Simulation summary

Q: What does PET-OMat-S (machine-learned potential) give for BaCaAg$_{2}$As$_{2}$ (P-3m1, #164) (+1.5% uniaxial strain parallel to [11-20])?
A: The E$_{strained}$ − E$_{unstrained}$ is 1.493 meV per atom and the stress along the uniaxial loading direction (positive for tension) is 1.255 GPa.

Q: What does PET-MAD-S 1.6 (machine-learned potential) give for 4H-germanium (P6$_{3}$/mmc, #194) ([0001] axis strained by +3%, remaining dimensions unchanged)?
A: The E$_{strained}$ − E$_{unstrained}$ is 8.053 meV per atom and the stress along the uniaxial loading direction (positive for tension) is 3.626 GPa.

Task: estimate the r2SCAN+D3(BJ) result for C4H16Cl6N2Pt (Immm) (-1.6% uniaxial strain along [100]).
Answer: E$_{strained}$ − E$_{unstrained}$ 0.224 meV per atom and stress along the uniaxial loading direction (positive for tension) -0.342 GPa

Task: estimate the MACE-MPA-0 (machine-learned potential) result for Te2SeSO8 (Cm) (-2.4% uniaxial strain along [100]).
Answer: E$_{strained}$ − E$_{unstrained}$ 2.174 meV per atom and stress along the uniaxial loading direction (positive for tension) -1.809 GPa

Q: What does CHGNet 0.3.0 (machine-learned potential) give for scandium monophosphide (ScP) (P-6m2, #187) (+1.5% uniaxial strain parallel to [11-20])?
A: The E$_{strained}$ − E$_{unstrained}$ is 1.233 meV per atom and the stress along the uniaxial loading direction (positive for tension) is 1.310 GPa.

Task: estimate the LDA result for γ-ZrH (P42/mmc) (+0.8% biaxial strain in the (001) plane).
Answer: E$_{strained}$ − E$_{unstrained}$ 0.502 meV per atom and direction-averaged in-plane stress σ$_{ip}$ (positive for tension) 1.062 GPa

Task: estimate the MACE-MPA-0 (machine-learned potential) result for Mg$_{2}$V$_{3}$O$_{8}$ (C2/m, #12) (biaxial ε$_{∥}$ = +1.5%, (001) plane).
Answer: E$_{strained}$ − E$_{unstrained}$ 1.729 meV per atom and direction-averaged in-plane stress σ$_{ip}$ (positive for tension) 1.765 GPa

Q: What does MACE-MPA-0 (machine-learned potential) give for In$_{3}$Ga$_{2}$As$_{3}$Sb$_{2}$ (Imm2, #44) ([010] axis strained by +3%, remaining dimensions unchanged)?
A: The E$_{strained}$ − E$_{unstrained}$ is 6.691 meV per atom and the stress along the uniaxial loading direction (positive for tension) is 2.367 GPa.

Task: estimate the Tersoff (force field) result for SiO2 (P212121) (-1% biaxial strain in the (001) plane).
Answer: E$_{strained}$ − E$_{unstrained}$ 0.635 meV per atom and direction-averaged in-plane stress σ$_{ip}$ (positive for tension) -0.681 GPa

Q: What does MACE-MPA-0 (machine-learned potential) give for Ni$_{2}$Au$_{3}$CuSn$_{6}$ (P-31m, #162) (+1% (0001) biaxial strain, out-of-plane dimension fixed)?
A: The E$_{strained}$ − E$_{unstrained}$ is 2.281 meV per atom and the direction-averaged in-plane stress σ$_{ip}$ (positive for tension) is 1.718 GPa.

Task: estimate the r2SCAN result for La2Mo2C3 (C2/m) (-1.5% biaxial strain in the (100) plane).
Answer: E$_{strained}$ − E$_{unstrained}$ 4.470 meV per atom and direction-averaged in-plane stress σ$_{ip}$ (positive for tension) -2.872 GPa

Task: estimate the GFN1-xTB (tight binding) result for VTi5C6 (C2/m) (-0.75% biaxial strain in the (100) plane).
Answer: E$_{strained}$ − E$_{unstrained}$ 1.464 meV per atom and direction-averaged in-plane stress σ$_{ip}$ (positive for tension) -3.505 GPa

Task: estimate the r2SCAN result for Ge$_{3}$Sn$_{2}$SeTe$_{4}$ (Imm2, #44) (biaxial ε$_{∥}$ = +3%, (001) plane).
Answer: E$_{strained}$ − E$_{unstrained}$ 14.38 meV per atom and direction-averaged in-plane stress σ$_{ip}$ (positive for tension) 2.587 GPa

Task: estimate the PET-MAD-S 1.6 (machine-learned potential) result for NbW$_{4}$Mo$_{5}$ (P4/mmm, #123) ([001] axis strained by +2%, remaining dimensions unchanged).
Answer: E$_{strained}$ − E$_{unstrained}$ 6.633 meV per atom and stress along the uniaxial loading direction (positive for tension) 6.684 GPa

Q: What does PET-OMat-S (machine-learned potential) give for Cs$_{4}$Li$_{3}$AgTi$_{2}$Te$_{8}$ (C2, #5) (biaxial ε$_{∥}$ = -2%, (001) plane)?
A: The E$_{strained}$ − E$_{unstrained}$ is 2.566 meV per atom and the direction-averaged in-plane stress σ$_{ip}$ (positive for tension) is -0.549 GPa.

Q: What does r2SCAN give for AlB$_{5}$N$_{6}$ (P3m1, #156) (biaxial ε$_{∥}$ = -3.6%, (10-10) plane)?
A: The E$_{strained}$ − E$_{unstrained}$ is 53.16 meV per atom and the direction-averaged in-plane stress σ$_{ip}$ (positive for tension) is -37.48 GPa.

Task: estimate the PBEsol result for Ga2AlB2As5 (Cm) (-1% biaxial strain in the (010) plane).
Answer: E$_{strained}$ − E$_{unstrained}$ 2.731 meV per atom and direction-averaged in-plane stress σ$_{ip}$ (positive for tension) -2.246 GPa

Q: What does PET-OMat-S (machine-learned potential) give for LaMnIn$_{5}$ (P4/mmm, #123) (+1% (100) biaxial strain, out-of-plane dimension fixed)?
A: The E$_{strained}$ − E$_{unstrained}$ is 2.080 meV per atom and the direction-averaged in-plane stress σ$_{ip}$ (positive for tension) is 1.257 GPa.

Q: What does MACE-MPA-0 (machine-learned potential) give for TiRu$_{6}$Si$_{5}$ (Cmmm, #65) ([010] axis strained by +1%, remaining dimensions unchanged)?
A: The E$_{strained}$ − E$_{unstrained}$ is 1.817 meV per atom and the stress along the uniaxial loading direction (positive for tension) is 4.454 GPa.

Q: What does r2SCAN+rVV10 give for Mn3AlB4 (Pmmm) (+1% biaxial strain in the (001) plane) (remark: doubtful)?
A: The E$_{strained}$ − E$_{unstrained}$ is 1.595 meV per atom and the direction-averaged in-plane stress σ$_{ip}$ (positive for tension) is 3.367 GPa.

Q: What does PET-MAD-S 1.6 (machine-learned potential) give for delafossite ScCuO2 (R-3m) (+1.5% biaxial strain in the (11-20) plane)?
A: The E$_{strained}$ − E$_{unstrained}$ is 6.139 meV per atom and the direction-averaged in-plane stress σ$_{ip}$ (positive for tension) is 5.014 GPa.

Q: What does PBEsol give for Pb$_{5}$SnS$_{3}$Te$_{3}$ (P3m1, #156) (-2.4% uniaxial strain parallel to [0001])?
A: The E$_{strained}$ − E$_{unstrained}$ is 2.405 meV per atom and the stress along the uniaxial loading direction (positive for tension) is -1.046 GPa.

Q: What does PBEsol give for AlSiSb (P3m1, #156) (biaxial ε$_{∥}$ = -1.5%, (11-20) plane)?
A: The E$_{strained}$ − E$_{unstrained}$ is 4.671 meV per atom and the direction-averaged in-plane stress σ$_{ip}$ (positive for tension) is -1.899 GPa.

Q: What does MACE-MPA-0 (machine-learned potential) give for RuIr$_{8}$ (I4/mmm, #139) (+3% uniaxial strain parallel to [100])?
A: The E$_{strained}$ − E$_{unstrained}$ is 21.54 meV per atom and the stress along the uniaxial loading direction (positive for tension) is 15.07 GPa.

Task: estimate the MACE-MPA-0 (machine-learned potential) result for La$_{4}$Ag$_{2}$PbGa (R-3m, #166) ([11-20] axis strained by +3.6%, remaining dimensions unchanged).
Answer: E$_{strained}$ − E$_{unstrained}$ 7.962 meV per atom and stress along the uniaxial loading direction (positive for tension) 2.377 GPa

Q: What does SevenNet-l3i5 (machine-learned potential) give for Ta$_{3}$Pb (I-42m, #121) (biaxial ε$_{∥}$ = -1.5%, (110) plane)?
A: The E$_{strained}$ − E$_{unstrained}$ is -2.257 meV per atom and the direction-averaged in-plane stress σ$_{ip}$ (positive for tension) is -1.110 GPa.

Task: estimate the r2SCAN result for Zr$_{27}$O$_{49}$ (P3m1, #156) (biaxial ε$_{∥}$ = -0.8%, (11-20) plane).
Answer: E$_{strained}$ − E$_{unstrained}$ 1.702 meV per atom and direction-averaged in-plane stress σ$_{ip}$ (positive for tension) -2.996 GPa

Task: estimate the PBEsol result for BaTa2As2O11 (R-3m) (+3% shear strain between [1-100] and [11-20]).
Answer: E$_{strained}$ − E$_{unstrained}$ 2.305 meV per atom and shear stress τ 1.615 GPa

Task: estimate the PET-OMAD-S (machine-learned potential) result for Zr2GeC MAX phase (P63/mmc) (+1.5% biaxial strain in the (0001) plane).
Answer: E$_{strained}$ − E$_{unstrained}$ 5.978 meV per atom and direction-averaged in-plane stress σ$_{ip}$ (positive for tension) 3.868 GPa

Task: estimate the GFN1-xTB (tight binding) result for Ga2AlP3 (Cm) (+2% biaxial strain in the (010) plane, other dimensions held).
Answer: E$_{strained}$ − E$_{unstrained}$ 8.853 meV per atom and direction-averaged in-plane stress σ$_{ip}$ (positive for tension) 3.070 GPa

Task: estimate the HSE06 result for CuGaO2 (Pna21) (-2.4% biaxial strain in the (010) plane, other dimensions held).
Answer: E$_{strained}$ − E$_{unstrained}$ 11.52 meV per atom and direction-averaged in-plane stress σ$_{ip}$ (positive for tension) -6.568 GPa

Task: estimate the MACE-MPA-0+D3(BJ) (machine-learned potential) result for ZrPtS$_{4}$ (P2/m, #10) (biaxial ε$_{∥}$ = -1%, (100) plane).
Answer: E$_{strained}$ − E$_{unstrained}$ 1.723 meV per atom and direction-averaged in-plane stress σ$_{ip}$ (positive for tension) -1.381 GPa